Simulation summary

formula, space group, system, theory, remark, result
rhombohedral HfZrWMo3, "R3m, no. 160", "W(Mo) (q = 0), simulation box of 24 atoms", PBEsol, -, density of states within about 0.4 eV of the Fermi level 0.548 states/eV per atom
rhombohedral ZrNbC2, "R-3m, no. 166", -, PBE, -, density of states within about 0.4 eV of the Fermi level 0.305 states/eV per atom
orthorhombic Si2CGe, "Pmn2_1, no. 31", "B(C), doped with 25% boron", TPSS, -, density of states within about 0.4 eV of the Fermi level 0.098 states/eV per atom
tetragonal Ba5Si3, "P4/ncc, no. 130", "Ga(Si) (next to 1 Si), sublattice concentration 1/12", vdW-DF-C09, -, density of states within about 0.4 eV of the Fermi level 0.635 states/eV per atom
orthorhombic palladium disulfide, "Pbca, no. 61", "Vac(Pd) (q = 0), simulation box of 24 atoms", LDA, "doubtful: the average over energy may be far from the value at the Fermi level itself, and can even change the other way", density of states within about 0.4 eV of the Fermi level 0.267 states/eV per atom
MnPtSb, F-43m, "neutral Mn vacancy, 24-atom cell", PBE, -, density of states within about 0.4 eV of the Fermi level 0.430 states/eV per atom; spin polarisation near the Fermi level 28.02 %; net spin moment of the cell 26.86 μB; largest spin moment on one atom 3.824 μB
orthorhombic Zr2NbMoN4, "Pmm2, no. 25", "Pb(Nb), sublattice concentration 1/4", PBE, -, density of states within about 0.4 eV of the Fermi level 0.349 states/eV per atom
MoSi4C5, P3m1, -, r²SCAN, "doubtful: the average over energy may be far from the value at the Fermi level itself, and can even change the other way", density of states within about 0.4 eV of the Fermi level 0.217 states/eV per atom
Ti3Ta3Al2C4, P3m1, "Ge substituting for Al (next to 6 Al and 6 Ta), 1 in 8", SCAN, -, density of states within about 0.4 eV of the Fermi level 0.316 states/eV per atom
CeCo2Si2, I4/mmm, "neutral Ce vacancy, 25-atom cell", PBEsol, -, density of states within about 0.4 eV of the Fermi level 1.218 states/eV per atom
TaReS2Te2, Imm2, "neutral S-on-Re antisite, 24-atom cell", PBEsol, -, density of states within about 0.4 eV of the Fermi level 0.397 states/eV per atom
LuCu5, I-4m2, "neutral Lu-on-Cu antisite (6-fold site), under -2% of biaxial strain in the (001) plane, 24-atom cell", BLYP, -, density of states within about 0.4 eV of the Fermi level 0.386 states/eV per atom